Compound	Symmetry	Case	Theory	Remark	Isotropic ⁷⁵As hyperfine coupling a [MHz]	Axial ⁷⁵As hyperfine coupling b (A∥ = a + 2b) [MHz]
zinc-blende GaAs	F-43m	Ga on As's site next to O on As's site, charge 0, spin 1/2, about C1 symmetry, nucleus: As with 4 Ga at 2.44 to 2.60 Å, 3.8 Å from the atom with the most spin	PBEsol on HSE06 geometries	the isotropic part lacks core polarization; in a test radical the isotropic part was over 25% off the all-electron value	35.7	7.98